Computed values

FeAl2B2 (P4/mbm)
functional: SevenNet-0 (machine-learned potential)
cell volume per atom: 9.5 A^3/atom

rhombohedral PbB2ZrO6 (R-3, #148)
functional: DD-r²SCANH
computed lowest direct band-gap energy E_dir: 6.544 eV

rhombohedral TlPrS2 (thallium praseodymium sulfide) (R-3m, #166)
functional: GGA-PBEsol
spin polarization ratio near the Fermi energy: 100 %
maximum site-projected spin moment: 1.895 μB

YCu2As2 (P-3m1)
functional: MACE-MPA-0 (machine-learned potential)
remark: without LO-TO splitting
highest-frequency Γ mode without LO–TO splitting: 190 cm⁻¹

rhombohedral ScTlSe2 (scandium thallium selenide) (R-3m, #166)
functional: r²SCAN
cell volume per atom: 26.2 A^3/atom

monoclinic ordered Hf0.625Zr0.375N (P2/m, #10), -2.25% (001) biaxial strain
functional: r²SCAN
longest center-to-vertex distance in the Hf coordination polyhedron: 2.256 Å
strain along the (001) plane normal: 1.908 %

trigonal MgMoF6 (magnesium molybdenum fluoride) (P-31c, #163)
functional: GGA-PBEsol
net magnetic moment μ: 0.25 μB/atom

CdZnSSe (P63mc), +2% biaxial strain in the (10-10) plane
functional: PET-OMAD-S+D3(BJ) (machine-learned potential)
cell volume per atom: 23.2 A^3/atom

trigonal InTe2 (indium telluride) (P-3m1, #164)
functional: GW (G0W0@PBE)
density of states within about 0.2 eV of the Fermi energy: 0.515 states/eV per atom
mean Fermi velocity ⟨vF⟩: 8.521 10⁵ m/s

MgWCo4Ga2 (P4/mmm)
functional: MACE-MPA-0 (machine-learned potential)
remark: without LO-TO splitting
highest-frequency Γ mode without LO–TO splitting: 311 cm⁻¹

monoclinic Nb6Si2BC (C2/m, #12)
functional: r²SCAN
enthalpy of formation: -0.70 eV/atom

trigonal ordered Sn0.125Ge0.8125Si0.0625 (P3m1, #156)
functional: r²SCAN+rVV10
remark: doubtful: it includes the strain energy of another functional's geometry
enthalpy of formation: 0.05 eV/atom